Calculated properties

| compound | space group | system | theory | result |
|---|---|---|---|---|
| Na4SiSe4 | Pnma | - | r²SCAN+rVV10 | ΔHf -1.12 eV atom⁻¹ |
| Y2Cu3 | Cmce | (010) surface | r²SCAN | r²SCAN adsorption energy E_ads of molecularly adsorbed CH4 -0.16 eV |
| Sr2Ru2O7 | Fd-3m | - | r²SCAN | theoretical density 5.71 g/cm3; energy above the convex hull of competing phases 81 meV atom⁻¹; cohesive energy 5.17 eV atom⁻¹; electronic DOS g(EF) 0.22 per eV per atom |
| YCu4Si3 | P4/mmm | - | r²SCAN | mean E_vac for a set of vacancies 1.53 eV |